We ran r²SCAN+U shifted to the HSE06 gap on Mg$_{30}$NiTiO$_{32}$ (magnesium nickel titanium oxide) (P4/mmm) and found that its refractive index in the long-wavelength limit is 1.72, its ε$_∞$ is 2.97, its index of refraction at 589 nm is 1.74, its zero-frequency electronic birefringence Δn(0) is 0.055, its birefringence at 589 nm is 0.071 and its direct absorption edge (α = 1 μm⁻¹) is 3.56 eV.
When BaHf$_3$N$_4$ (barium hafnium nitride) (P6$_3$/mmc) is calculated with DFT (r2SCAN), the T$_{vis}$ of a 10 nm film is 84 %, the energy width ΔE of the hyperbolic window is 0.00 eV and the average interband ε₂ between 800 and 2500 nm is 16.
We ran DFT (r2SCAN) on the Zr-Ru-Ga compound Zr$_3$RuGa$_3$ (C2/m) and found that its g(E$_F$) is 0.65 per eV per atom.
We ran DFT (r2SCAN) on BiMgO$_2$F (P4mm) and found that its convex hull distance ΔE$_{hull}$ is 2 meV per atom, its E$_{coh}$ per atom is 4.50 eV atom⁻¹, its crystallographic density D$_x$ is 6.64 g/cm³ and its E$_{form}$ (SOC) is -2.298 eV atom⁻¹.
We ran r²SCAN shifted to the HSE06 gap on Li$_3$AmO$_4$ (lithium americium oxide) (I4/mmm) and found that its real part of the refractive index at 589 nm with the electric field perpendicular to c is 2.09 and its RI at 589 nm (along c) is 2.28.
When Y$_3$PdIn$_3$Si$_2$ (yttrium palladium indium silicide) (P$\bar{6}$2m) is calculated with DFT (r2SCAN), the occupation n_4d per Y atom is 2.1, the centroid of the occupied Y 4d PDOS (E$_F$ = 0) is -2.59 eV, the occupation n_4d per Pd atom is 9.3, the centroid of the occupied Pd 4d PDOS (E$_F$ = 0) is -3.82 eV, the occupation n_5s per In atom is 1.0 and the centroid of the occupied In 5s PDOS (E$_F$ = 0) is -6.62 eV.
We ran r²SCAN+rVV10 on LiMnPaSe$_4$ (lithium manganese protactinium selenide) (Imma) and found that its electron effective mass m$_e$* along the b direction is 3.8 m0 and its electron mass parallel to the a-axis is 11 m0.
When Cu$_2$Ge (copper germanide) (P4/nmm) is calculated with DFT (r2SCAN), the Ge-site V$_{zz}$ is -4.39 ×10²¹ V/m², the germanium electric field gradient (EFG) asymmetry parameter is 0.00, the modulus of the germanium nuclear quadrupole coupling e²Qq/h is 20.8 MHz and the highest ν$_{NQR}$(Ge) is 3.47 MHz.
We ran DFT (r2SCAN) on Mn5Ga3 (Cmmm) and found that its magnetization M is 0.0 μB/atom.
We ran r²SCAN+U on RbNa$_2$MoO$_4$ (rubidium sodium molybdenum oxide) (I$\bar{4}$2m) and found that its Bader partial charge averaged over Rb sites is 0.84 e, its Bader partial charge averaged over Na sites is 0.87 e, its Bader partial charge averaged over Mo sites is 2.41 e and its Bader partial charge averaged over O sites is -1.25 e.
We ran r²SCAN+rVV10 on RbTl$_2$HCl$_4$ (Fmm2) and found that its calculated VBM–CBM gap is 3.0 eV.
We ran DFT (r2SCAN) on TiV2Mn3 (P4/mmm) and found that its R at λ = 450 nm is 48 %, its R at λ = 550 nm is 47 %, its R at λ = 633 nm is 49 % and its R at λ = 650 nm is 49 %.
We ran DFT (r2SCAN) on Mg4CoSn (Immm) and found that its shortest Co–Co distance is 2.39 angstrom, its NN Mg–Co separation is 2.54 angstrom and its NN Mg–Sn separation is 2.92 angstrom.
We ran DFT (r2SCAN) on Ca10(PO4)6S (P-3) and found that its compression modulus is 90 GPa.
We ran DFT (r2SCAN) on Y4InSi3 (Pmm2) and found that its real relative permittivity (n² − k²) at 633 nm is 7.5 and its imaginary permittivity ε″ at 633 nm is 12.
When Bi3ScSe6 (P21/m) is calculated with r²SCAN shifted to the HSE06 gap + spin-orbit coupling, the refractive index in the long-wavelength limit is 3.95, the ε$_∞$ is 15.6, the index of refraction at 589 nm is 4.73, the zero-frequency electronic birefringence Δn(0) is 0.243, the birefringence at 589 nm is 1.164 and the direct absorption edge (α = 1 μm⁻¹) is 0.88 eV.